First-principles data

LaRh₂Zn₅ (space group Immm), In substitutional on Zn (9-fold site), site fraction 1/20
functional: DFT (r2SCAN)
unit cell dimension a: 4.010 angstrom
unit-cell parameter b: 7.551 angstrom
unit-cell edge length c: 9.323 angstrom
⟨d⟩ from the doped site to its 9 NNs: 2.826 angstrom
volume change per atom: 1.416 %

Ag₃Cu₄ (space group I4/mmm), (100) surface plane, 5.7 Å thin film
functional: hybrid DFT (HSE06)
calculated bandgap: 0.00 eV

FeRh₄Si₂ (space group R3̄m)
functional: DFT-PBEsol
N(E) within ~0.2 eV of EF: 0.358 states/eV per atom
spin polarisation near the Fermi level: -0.29 %
Hill shear modulus: 92.65 GPa
Young's modulus E in the Hill approximation: 245.1 GPa
elastic stiffness coefficient c11: 356.5 GPa
elastic stiffness coefficient c12: 168.0 GPa

LaCoAs₂ (space group P4/nmm)
functional: DFT (r2SCAN)
remark: doubtful
ΔHf: -0.92 eV/atom

Ca2Ir3AuGe4 (space group P-4m2), neutral Ge vacancy (site 2 of 3), 40-atom cell
functional: DFT (r2SCAN)
N(E) within ~0.4 eV of EF: 0.534 states/eV per atom

Sr₂IrZn (space group R3m), La substitutional on Sr (site 1 of 2), site fraction 1/14
functional: hybrid DFT (HSE06)
N(E) within ~0.4 eV of EF: 0.511 states/eV per atom

ordered Mg₀.₅Cd₀.₅S₀.₅Te₀.₅ (space group I2₁2₁2₁), As substitutional on S, site fraction 1/8
functional: mBEEF
net μ_spin per cell: 1 Bohr magnetons
maximum local spin moment: 0.309 Bohr magnetons

HfZr3VN5 (space group I4mm), neutral N vacancy (next to 4 V and 2 Zr), 50-atom cell
functional: r2SCAN+rVV10
remark: not the ground state
N(E) within ~0.4 eV of EF: 0.317 states/eV per atom
spin polarisation near the Fermi level: 1.43 %
net μ_spin per cell: 9.58 Bohr magnetons
maximum local spin moment: 1.965 Bohr magnetons